DFT results

At the DFT-r2SCAN level, interstitial Mg at the perfect screw dislocation in Si (space group Fd-3m) (Burgers vector 1/2⟨110⟩, line along ⟨110⟩, core structure: glide set, reconstructed with a double period, one defect per 15.4 Å of line) (remark: an electronic state is unsure) shows a d_NN(Mg), bulk, q = +2 of 2.50 angstrom and a Löwdin partial charge of Mg in the bulk for the +2 charge state of 1.61 e.